Calculated properties

ordered Sn$_{0.125}$Si$_{0.375}$Ge$_{0.5}$ (Pm); SCAN (remark: doubtful: it includes the strain energy of another functional's geometry); E$_{rel}$ (reference: Cm ordering, 42% unlike pairs) -5.932 meV atom⁻¹
ordered CdSe$_{0.25}$Te$_{0.75}$ (Cc); hybrid DFT (HSE06) (remark: doubtful: it includes the strain energy of another functional's geometry); E$_{rel}$ (reference: Cm ordering, 42% unlike pairs) -1.281 meV atom⁻¹
ordered In$_{0.75}$Al$_{0.25}$Sb (Cm), 38% unlike-species pairs, Cm ordering; DFT (r2SCAN); E$_{rel}$ (reference: Cm ordering, 42% unlike pairs) 0.081 meV atom⁻¹
ordered In$_{0.75}$Al$_{0.25}$As (Amm2); DFT (LDA); E$_{rel}$ (reference: Cm ordering, 42% unlike pairs) 4.466 meV atom⁻¹
ordered Ga$_{0.75}$Al$_{0.25}$Sb (Cc); SCAN (remark: doubtful: it includes the strain energy of another functional's geometry); E$_{rel}$ (reference: Cm ordering, 42% unlike pairs) 0.013 meV atom⁻¹
ordered InAs$_{0.25}$P$_{0.75}$ (Cc); PBE0 (remark: doubtful: it includes the strain energy of another functional's geometry); E$_{rel}$ (reference: Cm ordering, 42% unlike pairs) -0.467 meV atom⁻¹
ordered AlP$_{0.25}$As$_{0.75}$ (Cc); DFT (LDA) (remark: doubtful: it includes the strain energy of another functional's geometry); E$_{rel}$ (reference: Cm ordering, 42% unlike pairs) 0.010 meV atom⁻¹
ordered Al$_{0.25}$Ga$_{0.75}$N (Cm), 46% unlike-species pairs, Cm ordering; GFN1-xTB (tight binding); E$_{rel}$ (reference: Cm ordering, 42% unlike pairs) -0.970 meV atom⁻¹
GaAl3As4 (Cc); DFT (PBE) (remark: doubtful: it includes the strain energy of another functional's geometry); E$_{rel}$ (reference: Cm ordering, 42% unlike pairs) -0.050 meV atom⁻¹
In3GaN4 (Cc); GFN1-xTB (tight binding); E$_{rel}$ (reference: Cm ordering, 42% unlike pairs) -2.670 meV atom⁻¹